the reaction CH2C(C)CH2* → CH2C(C)CH* + H* on Ru(0001) | RPBE//rev-vdW-DF2 | reaction barrier measured from the adsorbed reactant 0.72 eV
the reaction AlHF2* → AlHF* + F* on Mo(110) | optB88-vdW//rev-vdW-DF2 (remark: the same calculation in rev-vdW-DF2 missed its lab check; a bond is so stretched that an adsorbate may be little more than its pieces) | reaction barrier measured from the adsorbed reactant 0.60 eV